| Compound | Case | Functional | Remark | out-of-plane distance between the interfacial atomic planes of layers 1 and 2 from the bottom [Å] | out-of-plane distance between the interfacial atomic planes of layers 2 and 3 from the bottom [Å] | out-of-plane distance between the interfacial atomic planes of layers 3 and 4 from the bottom [Å] | out-of-plane distance between the interfacial atomic planes of layers 4 and 5 from the bottom [Å] |
|---|---|---|---|---|---|---|---|
| AbA BcB AbA BcB AbA polytype of 5-layer WSe2 | stacking sequence read from the bottom up, capital letters denote anions | LDA | not checked against measurements | 3.078 | 3.088 | 3.088 | 3.078 |